Simulation summary

- uncovered (110) face of molybdenum, Cl atom (bonded to 3 Mo of the surface) of reacted SiH3Cl (split into SiH2 (on Mo), H (on Mo) and Cl (on Mo)), coverage 0.89 per nm²: r2SCAN on r2SCAN+rVV10 geometries (remark: other products may be lower) Bader charge on Cl in the ground state -0.65 e, Bader charge of Cl with the core hole (hole charge included) -0.12 e, change in adsorbate Bader electron population from the ground state to the core-hole state (overestimates electron transfer) 0.50
- rutile SnO2 in P42/mnm, chromium substitutional on tin, charge +1, spin 1/2, about D2h symmetry, nucleus: Sn with 6 O at 2.04 to 2.12 Å, 3.17 Å from the atom with the most spin, mean of 2 alike: DD-PBE0 on HSE06 geometries (remark: the ground state is unsure) site spin magnetisation (Voronoi-cell integration) 0.010 electrons
- monoclinic HfO2 (-111) surface after fluorination (18.3 × 10¹⁴ F atoms/cm²), surface Hf atom (bonded to 4 F and O, and to 2 N of the adsorbate; 0.4 Å above the adsorbate-free surface's top heavy atom) beside intact adsorbed Ta(NMe2)5, coverage 0.76 per nm²: PBEsol ΔSCF on r2SCAN+rVV10 geometries (remark: its lab check passed, but had no case like this; the surface is metastable, as it has a lower form; its calibration, in a metal, may not carry over; a bond of the surface opens; less sure for a transition metal in a compound) Hf 4f7/2 binding energy (referenced to the vacuum level of the adsorbate-free surface, calibrated to one measured line) 24.05 eV
- wurtzite AlN in P63mc, zirconium–nitrogen defect pair (Zr_{Al}–N_{i}), charge -2, atom: Al with 5 N at 1.94 to 2.01 Å, 1.9 Å from the defect: PBEsol ΔSCF on r2SCAN geometries (remark: such values missed their lab check, which had only other elements) Al 2p core-electron binding energy shift (ΔCEBE) relative to the pristine lattice -1.24 eV
- a free-standing (011) film of 8 cation layers cut from monoclinic (P21/c) Hf0.5Zr0.5O2, Hf and Zr in alternate planes, with 3 × (O added as a peroxide) on each face per 38 Å² cell: r2SCAN+rVV10 (remark: not checked against measurements) mean bond length of peroxide O bound to 3 cations (at the face with the higher vacuum level) 2.26 Å, mean Bader charge of peroxide O bound to 3 cations (at the face with the higher vacuum level) -0.77 e
- diamond-cubic Ge in Fd-3m, N on Ge's site next to interstitial O, at the measured lattice, charge 0, spin 1/2, about C1 symmetry, nucleus: O with 2 Ge at 1.77 to 1.80 Å, part of the defect, 3.48 Å from the atom with the most spin: r2SCAN on HSE06 geometries (remark: rough, as it's sensitive to the k-mesh; in a test radical the isotropic part was over 25% off the all-electron value) isotropic ¹⁷O hyperfine constant A_iso -3.15 MHz, anisotropic ¹⁷O hyperfine coupling constant b (A∥ = a + 2b) -0.81 MHz
- a-InGaZnO (In:Ga:Zn = 1:3:2), Zn atom (neighbours O at 1.86 and 1.89 Å; nearest metal Ga at 2.79 Å; 1.39 Å from the defect) at an O vacancy with one H 3.9 Å away (charge 0; as H on metal; the missing O was bonded to 2 Ga and 1 Zn; the metals nearest to the vacant site are Zn at 1.4 Å, Ga at 1.9 Å, Ga at 2.3 Å, Zn at 3.1 Å and Zn at 3.7 Å): DFT-r2SCAN (remark: not checked against measurements; a learned potential made the glass; the isotropic part lacks core polarization; this form is never the stable one in HSE06) ⁶⁷Zn isotropic hyperfine parameter A_iso 178 MHz, smallest-magnitude principal value of the ⁶⁷Zn hyperfine tensor 164 MHz, ⁶⁷Zn hyperfine principal value (intermediate in magnitude) 172 MHz, principal ⁶⁷Zn HFCC (largest in magnitude) 197 MHz
- Zn6 cluster on Ti(0001), unreacted with the surface: r2SCAN+rVV10 (remark: this method missed its lab check; a larger cell may hold a lower, longer shape; the slab's magnetism may be an artefact) heaped or upright minus flat-lying energy difference 0.50 eV
- hydroxylated monoclinic ZrO2(001), with 7.5 bridging OH per nm², after replacing 5.6 OH per nm² by F, reaction OH(surface) + 1/2 F2(g) → F(surface) + 1/2 O2(g) + 1/2 H2(g), 1.07 nm² cell: r2SCAN+rVV10 (remark: not checked against measurements) average ΔE of reaction over the coverage range from zero to the present coverage -0.75 eV
- Rh(111) slab, initially bare, with N surface coverage of 16.1 atoms per square nanometre, 0.75 nm² cell: r2SCAN+rVV10 (remark: a rebuilt layer, which a real surface needn't reach; r2SCAN+rVV10's magnetism here may be an artefact) mean Bader atomic charge q_B of added N bonded to 4 neighboring Rh, one or more of them over 0.6 Å higher than the N -0.83 e, mean nitrogen–rhodium bond length for added nitrogen that is 4-fold coordinated by rhodium and sits over 0.6 Å below at least one of those atoms 1.941 Å
- bare Cu(100) facet, reaction H2O → OH* + H* (dissociative adsorption), 1.01 nm² cell: rev-vdW-DF2//r2SCAN+rVV10 (remark: r2SCAN+rVV10 missed its lab check on barriers) activation barrier relative to the adsorbed state 0.87 eV, ΔE‡ measured from the infinitely separated reactants 0.53 eV, activation energy of the reverse reaction 0.81 eV
- amorphous In-Zn oxide (In:Zn = 1:2), O atom (bonded to 3 In and 1 Zn; to 2 In and 1 Zn without the defect; 3.34 Å from the defect) at an O vacancy holding two H (charge 0; as two H on metals; the missing O was bonded to 1 In and 3 Zn; nearest metals Zn at 1.8 Å, In at 1.8 Å, Zn at 2.2 Å, Zn at 2.7 Å and In at 3.2 Å): DFT-r2SCAN (remark: not checked against measurements; a learned potential made the glass; with the core hole its sign may differ) initial-state oxygen 1s core-electron binding energy minus its mean value in the film without defects 0.20 eV, ΔE_B(O 1s, initial state) with respect to the same site in the defect-free cell -0.01 eV
- the reaction O3* → O2* + O* on Ru(0001) precovered with 5.9 Cl per nm², 1.02 nm² cell: harmonic transition-state theory on RPBE//rev-vdW-DF2 (remark: no saddle, as the path falls straight to the products) base-10 logarithm of the per-site reverse rate constant in s⁻¹ at 300 °C and unit coverages -9.1, log10 γ (reaction probability per gas-phase collision with the surface, no blocking by the layer, 300 °C) 0.0
- adsorbed CH2CH2I on the iridium (111) surface already bearing 1.9 methylcyclopentadienyl groups per square nanometer, 1.61 nm² cell: r2SCAN+rVV10//rev-vdW-DF2 (remark: the same calculation in rev-vdW-DF2 missed its lab check on clean surfaces; the clean surface's cell may differ in width) change in adsorption energy relative to the clean surface (positive = weaker binding) 0.30 eV
- a 6-layer stack of WSe2 in AbA BcB CaC AbA BcB AbA stacking, sites lettered from the bottom, anions in capitals: r2SCAN+rVV10 (remark: not checked against measurements) theoretical band gap 1.18 eV
- a-InGaZnO (In:Ga:Zn = 1:3:6), Ga atom (bonded to 4 O; 3.61 Å from the defect) at interstitial H (charge +1; as a hydroxyl; nearest metals Ga at 2.5 Å, Zn at 2.6 Å, In at 3.0 Å, Zn at 3.0 Å and Zn at 3.1 Å): HSE06 on r2SCAN geometries (remark: such values missed their lab check; a learned potential made the glass) ⁷¹Ga quadrupolar coupling constant C_Q 18.5 MHz
- N diffusion into the Al-terminated NiAl(100) surface, 1.5 N atoms/nm², from its most stable site on the surface to that up to 2.15 Å deep: BEEF-vdW on rescaled rev-vdW-DF2 geometries (remark: not checked against measurements) overall classical barrier height (ZPE excluded) 2.40 eV
- rhombohedral LaAlO3 in R-3c, nitrogen–vacancy defect pair (N_{O}–v_{O}), charge +3, C1 symmetry, further mode above the host's phonon bands: the 2nd highest of 3, largest on an O with 2 Al and 3 La as neighbours: DFT-r2SCAN harmonic wavenumber 846 1/cm
- Co in P63/mmc, He interstitial at a basal ⟨a⟩ edge dislocation, Burgers vector 1/3⟨11-20⟩, line along ⟨1-100⟩, glide plane (0001), one defect per 8.7 Å of line: r2SCAN on RPBE geometries (remark: this method missed its lab check in other metals; this method wrongly puts fcc cobalt below hcp) binding energy to the dislocation (positive = attractive) 0.53 eV
- Ti2AlC in P63/mmc, Cl at a vacancy trap on the Ti sublattice, Cl next to 3 Ti, one Al atom moved from its own site to a site of Ti, including the vacancy's formation, Cl taken from Cl2 gas, removed Ti referred to the pure element: DFT-r2SCAN (remark: not checked against measurements) energy of solution ΔE_sol (ZPE not included) 1.60 eV, solution energy E_sol including zero-point energy 1.62 eV
- bixbyite In2O3, hafnium–vacancy defect pair (Hf_{In}–v_{In}), charge -1, spin 1/2, on the In site with 6 O at a mean 2.18 Å and the In site with 6 O at a mean 2.19 Å, about C1 symmetry, nucleus: In with 6 O at 2.12 to 2.22 Å, 2.16 Å from the atom with the most spin: DFT-HSE06 (remark: this charge is never the stable one; the isotropic part lacks core polarization) isotropic hyperfine coupling constant a_iso for ¹¹⁵In -120 MHz, axial hyperfine parameter b for indium-115 (with A∥ = a + 2b) -2.09 MHz
- a-InGaZnO (In:Ga:Zn = 5:1:6), O atom (bonded to 1 In, 1 Ga and 1 Zn; 2.75 Å from the defect) at interstitial H (charge -1; as a hydroxyl; nearest metals Zn at 2.5 Å, Zn at 2.6 Å, Ga at 2.7 Å, In at 2.7 Å and In at 2.8 Å): DFT-r2SCAN (remark: such values missed their lab check; a learned potential made the glass; it may ionize in a larger cell; metals trap two of the electrons, and in HSE06 such forms are almost never as stable as charge +1; includes a lasting rearrangement of the glass) ¹⁷O quadrupole coupling C_Q (eQV_zz/h) 3.50 MHz, asymmetry parameter η of the electric field gradient tensor 0.33
- the reaction WOCl4(g) + 2 H2O(g) → W(s) + 3/2 O2(g) + 4 HCl(g): r2SCAN+rVV10//rev-vdW-DF2 (remark: this method missed its lab check, putting depositions too far uphill) reaction energy (electronic) 8.66 eV, free energy change of the reaction at 200 °C, 1 bar of each gas 6.71 eV, free energy change of the reaction at 300 °C, 1 bar of each gas 6.38 eV, free energy change of the reaction at 400 °C, 1 bar of each gas 6.05 eV
- RuSi in Pm-3m, in compression along [100], other stresses relaxed: DFT-r2SCAN smallest eigenvalue ρv² of the acoustic tensor under 8% compressive strain 75.5 GPa